{"formula": "initially bare wurtzite ZnO(10-10) after substitution of 8.9 O/nm² by S", "case": "reaction O(surface) + H2S(g) → S(surface) + H2O(g), periodic surface cell, 1.34 nm² in area", "xc": "RPBE//r2SCAN+rVV10", "remark": "not checked against measurements; a rebuilt layer, which a real surface needn't reach", "average reaction energy from zero to this coverage [eV]": -0.90, "average ΔE of reaction over the coverage range from 6.0 per nm² to the present coverage [eV]": -1.01}
{"formula": "gaseous IrOBr", "case": "name: bromooxoiridium", "xc": "CCSD(T)//ωB97X-D3(BJ)", "remark": "not checked against measurements; spin-contaminated; a ground state's spin is unsure", "adiabatic electron affinity E_ea [eV]": 2.64}
{"formula": "clean Ru(0001) surface", "case": "(cyclopentadienyl)tris(dimethylamido)hafnium adsorbed on a full inhibitor layer of ethanethiol (bound by EtSH → C2H5S* + ½ H2; 6.3 per nm²), 1.57 nm² slab cell, gas phase at 10 Pa", "xc": "transition-state theory on optB88-vdW//r2SCAN+rVV10", "remark": "not checked against measurements; with estimated vibrations", "log10 of the equilibrium fractional coverage of the molecular (non-dissociated) precursor state at 250 °C, ignoring its reactions": -8.4}
{"formula": "tetragonal (P42/nmc) HfO2 with La on 12.5% of the cation sites and Nb on 12.5% of the cation sites", "case": "stress-free, one quasi-random Hf24La4Nb4O64 cell", "xc": "LDA", "remark": "not checked against measurements", "shortest pseudocubic lattice parameter [Å]": 5.087, "b_pc (a_pc ≤ b_pc ≤ c_pc) [Å]": 5.097, "maximum pseudocubic lattice parameter [Å]": 5.140}
{"formula": "free pair of neutral tellurium and tantalum atoms", "case": "lowest-energy electronic solution found, vs. two non-interacting atoms", "xc": "scalar-relativistic PBE0", "remark": "not checked against measurements; lacks spin-orbit coupling, which matters here", "pair potential V(r) at r = 1.8 Å [eV]": 7.479, "pair potential V(r) at r = 2 Å [eV]": 0.097, "pair potential V(r) at r = 2.2 Å [eV]": -2.971}
{"formula": "gas-phase reaction Lu(OMe)3 → LuH(OMe)2 + HCHO", "xc": "ωB97M(2)//PBE0-D3(BJ)", "remark": "not checked against measurements", "ΔrH(298 K) [kJ mol⁻¹]": 250.8}
{"formula": "SiI3OH(ads) → SiI2OH(ads) + I(ads) on tetragonal MoSi2(110) (Mo/Si termination)", "xc": "harmonic transition-state theory on rev-vdW-DF2", "remark": "this method missed its lab check on barriers; the barrier may be too low, as DFT didn't follow the whole path", "log10 of the rate constant of the forward reaction in s⁻¹ at 200 °C": 11.0, "log10 of the rate constant of the forward reaction in s⁻¹ at 300 °C": 11.2, "log10 of the rate constant of the forward reaction in s⁻¹ at 400 °C": 11.4, "log10(k_rev/s⁻¹) at 300 °C, per site at unit coverages": 3.6, "log10 of the fraction of gas-phase collisions with the surface that lead to reaction at 300 °C": 0.0}
{"formula": "electron-impact fragmentation of ZnH(NiPr2) gas into the cation Zn(NiPr2)⁺ and the atomic anion H⁻", "xc": "PBE0-D3(BJ)//ωB97X-D3(BJ)", "remark": "not checked against measurements; a ground state's spin is unsure", "thermochemical threshold at 0 K [eV]": 9.60}
{"formula": "silanol-terminated SiO2(101) in the α-cristobalite structure, α_OH = 4.9 OH/nm² (single silanols only)", "case": "reaction O-MoCl4* + AlMe3 → O-MoMeCl3* + AlMe2Cl (ligand swap with a co-reactant; following O-H* + MoCl5 → O-MoCl4* + HCl; the grafted Mo is bonded to one O of the surface), slab model with a 1.63 nm² lateral cell", "xc": "HSE06-D3(BJ)//r2SCAN+rVV10 with a ωB97M-V cluster correction", "remark": "not checked against measurements; no saddle was found; the barrier from the intact adsorbed state is unknown", "effective energy barrier including the desorption step (largest climb from any state to any later state) [eV]": 0.23}
{"formula": "am-HfO2 with 6.7 F per nm² of surface", "case": "reaction Hf* + 4 F* + 3 H2(g) → Hf vacancy + HfH3F(g) + 3 HF(g) at a top Hf atom (originally bonded to 5 F and 1 O), periodic surface cell, 1.19 nm² in area", "xc": "HSE06-D3(BJ)//r2SCAN+rVV10", "remark": "r2SCAN+rVV10 missed its lab check on which materials etch; one patch of a glass that a learned potential made; the surface is metastable, as it has a lower form", "total reaction energy per atom removed [eV]": 10.37}
{"formula": "gaseous TeH⁺", "case": "triplet, cation of: tellurium monohydride", "xc": "ωB97X-D3(BJ)", "Hirshfeld atomic charge of Te [e]": 0.90, "Hirshfeld atomic charge of H [e]": 0.10, "Hirshfeld spin on Te": 1.98, "Hirshfeld spin on H": 0.03}
{"formula": "N on O's site in amorphous In-Ga-Zn oxide (In:Ga:Zn = 3:2:1)", "case": "charge +1, as N bonded to an O, with O bonded to Ga at 1.87 Å, In at 2.16 Å, and N bonded to Ga at 1.88 Å, Ga at 1.98 Å", "xc": "r²SCAN", "remark": "a learned potential made the glass", "r(O–N) [Å]": 1.485, "highest harmonic wavenumber of the defect with the host atoms frozen [cm^-1]": 864, "net charge on that O (Bader partitioning) [e]": -0.91, "net charge on that N (Bader partitioning) [e]": -0.88}
{"formula": "COH* → CO* + H* on the Si-terminated CoSi2(111) surface", "xc": "harmonic transition-state theory on optB88-vdW//rev-vdW-DF2", "remark": "the same calculation in rev-vdW-DF2 missed its lab check on barriers", "log10 of the rate constant of the forward reaction in s⁻¹ at 200 °C": 8.8, "log10 of the rate constant of the forward reaction in s⁻¹ at 300 °C": 9.6, "log10 of the rate constant of the forward reaction in s⁻¹ at 400 °C": 10.1, "log10(k_rev/s⁻¹) at 300 °C, per site at unit coverages": -3.9}
{"formula": "amorphous Si3N4 with 4.3 NH2 and 4.3 NH per nm²", "case": "S atom (in CH3O3S; bonded to 3 O and C) of reacted MeSO3H (split into CH3O3S (on Si) and H (on N)), coverage 0.86 per nm²", "xc": "r2SCAN ΔSCF on r2SCAN+rVV10 geometries", "remark": "not checked against measurements; one small patch, and a learned potential made the glass; the surface is metastable, as it has a lower form; other products may be lower", "shift in sulfur 2p3/2 binding energy from that of sulfur bonded to 3 O and C in methanesulphonic acid vapour [eV]": -1.65, "initial-state part of the S 2p3/2 shift (relative to S bonded to 3 O and C in gaseous MeSO3H) [eV]": -0.41, "final-state (screening) part of the S 2p3/2 shift (relative to S bonded to 3 O and C in gaseous MeSO3H) [eV]": -1.24}
{"formula": "amorphous In-Ga-Zn oxide (In:Ga:Zn = 1:3:2)", "case": "In atom (bonded to 5 O; 2.56 Å from the defect) at interstitial H (charge +1; as a hydroxyl; nearest metals Zn at 2.4 Å, Zn at 2.5 Å, In at 2.6 Å, Ga at 2.6 Å and In at 2.7 Å)", "xc": "HSE06 on r2SCAN geometries", "remark": "such values missed their lab check, which had only other elements; a learned potential made the glass", "C_Q (e²qQ/h) of ¹¹⁵In [MHz]": 238}
{"formula": "the gas-phase reaction [Be(NEtMe)2]2 → 2 Be(NEtMe)2", "xc": "a collision-limit estimate on PBE0-D3(BJ)", "remark": "not checked against measurements", "upper-bound log10 k(p→∞) at 200 °C, with k in s⁻¹": -3.4, "upper-bound log10 k(p→∞) at 300 °C, with k in s⁻¹": 0.9, "upper-bound log10 k(p→∞) at 400 °C, with k in s⁻¹": 3.9}
{"formula": "8-formula-unit perovskite SrTiO3 cell containing 2 Ta in place of Ti and 1 vacant Sr site", "case": "most favorable arrangement found, cell and ions relaxed, space group P2, referred to pseudo-cubic axes a ≤ b ≤ c", "xc": "LDA", "remark": "the same calculation in PBEsol on the r2SCAN+rVV10 structure missed its lab check", "clamped-ion permittivity ε_∞,a": 5.97, "high-frequency dielectric constant along b": 6.03, "optical permittivity ε_∞ along c": 5.80}
{"formula": "fluorinated anatase TiO2(101) (10.3 F nm⁻²)", "case": "reaction Ti* + 4 F* + CH4(g) → Ti vacancy + TiF3(CH3)(g) + HF(g) at a top Ti atom (originally bonded to 4 O and 2 F), periodic surface cell, 1.16 nm² in area", "xc": "r2SCAN+rVV10", "remark": "this method missed its lab check on which materials etch", "total reaction energy per atom removed [eV]": 5.70}
{"formula": "bare W(110)", "case": "(cyclopentadienyl)tris(dimethylamido)hafnium adsorbed on a full inhibitor layer of butylamine (bound by BuNH2 → C4H10N* + ½ H2; 6.1 per nm²), less one molecule per cell,, 1.48 nm² cell", "xc": "r2SCAN+rVV10", "remark": "not checked against measurements", "adsorption energy for molecular (undissociated) adsorption, negative if favourable [eV]": -0.74}
{"formula": "Au(111) with 5.2 Cl per nm² on its terrace", "case": "etch step *AuCl + *Cl → AuCl2(g) (the Au is an adatom, and takes Cl from the terrace), 1.16 nm² cell", "xc": "transition-state theory on RPBE//r2SCAN+rVV10", "remark": "not checked against measurements; the products lie above the transition state", "log10 of the rate constant of the barrier-crossing step at 25 °C, with k in s⁻¹": 6.1, "log10 of the rate constant of the barrier-crossing step at 250 °C, with k in s⁻¹": 8.8, "log10 of the rate constant of the barrier-crossing step at 600 °C, with k in s⁻¹": 10.3}
{"formula": "Ir2P", "sg": "Fm-3m", "xc": "HSE06", "remark": "not checked against measurements; the lattice has imaginary phonons at 295 K in one or more functionals", "spin-summed Fermi surface area [Å⁻²]": 32.8, "average Fermi velocity [×10⁵ m/s]": 13.4, "density of states at the Fermi level [states/(eV atom)]": 0.217}
{"formula": "monoclinic ZrO2(-111), hydroxylated (4.5 bridging OH per nm²)", "case": "reaction O-H* + MoOF4 → O-MoOF3* + HF, 1.33 nm² of surface per supercell", "xc": "r2SCAN+rVV10", "remark": "this method missed its lab check on barriers; a lower path may exist; includes a rearrangement of the surface", "activation barrier relative to the adsorbed state [eV]": 0.83}
{"formula": "amorphous InGaZnO4 quenched at 270 K/ps", "case": "Zn atom (bonded to 4 O; 3.83 Å from the defect) at an O vacancy holding one H (charge +1; as H on metal; the missing O was bonded to 2 In and 2 Ga; nearest metals Ga at 1.8 Å, In at 2.1 Å, Ga at 2.3 Å, In at 2.5 Å and In at 3.6 Å)", "xc": "r²SCAN", "remark": "such values missed their lab check; a learned potential made the glass", "C_Q (e²qQ/h) of ⁶⁷Zn [MHz]": 17.3, "η (EFG)": 0.88}
{"formula": "removal of one chlorine atom from an isolated Sb(CF3)Cl2 molecule to leave Sb(CF3)Cl", "xc": "B2GP-PLYP-D3(BJ)//ωB97X-D3(BJ)", "remark": "not checked against measurements", "energy required to break the bond at T = 0 K [eV]": 3.30}
{"formula": "the gas-phase dissociative ionization e⁻ + AlMe(OEt) → AlMe⁺ + OEt + 2 e⁻", "xc": "B2GP-PLYP-D3(BJ)//ωB97X-D3(BJ)", "remark": "not checked against measurements; a structure keeps a stray imaginary mode", "thermochemical threshold at 0 K [eV]": 11.09}
{"formula": "gaseous SiMe", "case": "name: methylsilicon", "xc": "ωB97M-V//ωB97X-D3(BJ)", "contribution of silicon 3p atomic orbitals to the molecular orbital holding the excess electron in the relaxed anion [%]": 96, "RMS radius of the excess-electron orbital in the relaxed anion [Å]": 2.0}
{"formula": "interstitial In in amorphous Ti42C17N41", "case": "largest interstitial voids as initial sites, relaxed, arithmetic mean over sites", "xc": "PBEsol on r2SCAN geometries", "remark": "not checked against measurements; a learned potential made the glass", "dissolution energy relative to bulk In [eV]": 0.94}
{"formula": "inward migration of atomic hydrogen at the (111) surface of palladium", "case": "1.7 H atoms/nm², from the lowest-energy site within 2.15 Å below the surface to the lowest-energy site at a depth of 2.15–4.3 Å", "xc": "rev-vdW-DF2", "overall barrier height excluding zero-point energy [eV]": 0.33, "ZPE correction to the activation energy [eV]": 0.02, "rate prefactor ν at 300 °C [s⁻¹]": 7.7e+12}
{"formula": "the reaction Rh(C2H4)2Cp(g) + 5/2 CH3CH(CH3)OH(g) → Rh(s) + 5/2 CH3C(CH3)O(g) + 9/2 C2H4(g)", "xc": "ωB97M(2) with measured sublimation enthalpies", "remark": "the same calculation in ωB97M-V missed its lab check", "ΔH(298 K) of reaction [eV]": 1.95}
{"formula": "theta-Al2O3", "case": "aluminum vacancy, charge +1, spin 1, on the Al site with 4 O at a mean 1.77 Å, about C1 symmetry, nucleus: Al with 5 O at 1.79 to 1.95 Å, part of the defect, 3.49 Å from the atom with the most spin", "xc": "HSE06", "remark": "the state is in doubt; the isotropic part lacks core polarization", "a_iso(²⁷Al) [MHz]": -1.31, "²⁷Al anisotropic hyperfine constant b (A∥ = a + 2b) [MHz]": 0.54}
{"formula": "wz-CoO(0001) with 5.7 bridging OH nm⁻², as a model of the native oxide on cobalt", "case": "inhibitor layer of pyridine (bound by pyridine → pyridine*), 1.40 nm² of surface per supercell", "xc": "rev-vdW-DF2//r2SCAN+rVV10", "remark": "r2SCAN+rVV10 missed its lab check on layers' densities and losses; this layer may not form; this method nearly closes the oxide's gap", "coverage-dependent reaction energy per added molecule (0 to 0.7 molecules per nm²) [eV]": -1.01, "coverage-dependent reaction energy per added molecule (0.7 to 1.4 molecules per nm²) [eV]": -1.07, "coverage-dependent reaction energy per added molecule (1.4 to 2.1 molecules per nm²) [eV]": -1.16, "coverage-dependent reaction energy per added molecule (2.1 to 2.8 molecules per nm²) [eV]": -1.34, "coverage-dependent reaction energy per added molecule (2.8 to 3.6 molecules per nm²) [eV]": 0.19}
{"formula": "charge-compensated Y-doped tetragonal HfO2 (P42/nmc) with Y on 6.25% of cation sites and vacancies on 1.56% of O sites", "case": "coherent with the (111) plane of the polar phase at -2% biaxial strain, in its own most stable orientation, one SQS supercell (Hf30Y2O63)", "xc": "PBEsol", "remark": "not checked against measurements; the tetragonal cell is distorted, and is tetragonal only on average", "average ion-clamped dielectric constant ε_∞": 5.02}